Crystal	System	Method	Remark	Result
bare InP(110)	C atom (bonded to 3 H and O) of intact adsorbed MeOH, coverage 0.68 per nm²	r2SCAN on r2SCAN+rVV10 geometries	-	Bader charge of C (ground state) 0.43 e; Bader charge of C (with the core hole, counting its charge) -0.60 e; adsorbate's gain of Bader electrons with the core hole (which overstates the charge transfer) 0.19
adsorbate-free Si(001)-2×1 with one C atom on the nearest crystallographically similar top site not bonded to the site	reaction SiH3CH3(g) → SiH2CH3* + H* (dissociative adsorption) at the two atoms of one dimer (bare Si and bare Si), surface cell area 2.36 nm²	HSE06-D3(BJ)//r2SCAN+rVV10	not checked against measurements	adsorption energy before reaction (negative if bound) -0.65 eV; reaction energy (from the separated reactants to the product) -2.43 eV